Computed values

formula  case  functional  result
orthorhombic Pca2₁ HfO2  pinned to the (101) surface mesh of the polar phase at +3% biaxial strain, own lowest-energy film orientation  r²SCAN+rVV10  effective coordination number of Hf 6.6; mean bond length of Hf 2.144 Å; effective coordination number of O 3.4; mean bond length of O 2.145 Å
antipolar o-Hf0.5Zr0.5O2 (Pbca) with uncompensated V_O on 1.56% of O sites  Hf16Zr16O63 SQS supercell, one configuration, matched to the polar phase's (111) plane at +2% biaxial strain, own lowest-energy orientation  r²SCAN+rVV10  effective coordination number of Hf 6.8; mean bond length of Hf 2.150 Å; effective coordination number of Zr 6.6; mean bond length of Zr 2.160 Å; effective coordination number of O 3.4; mean bond length of O 2.154 Å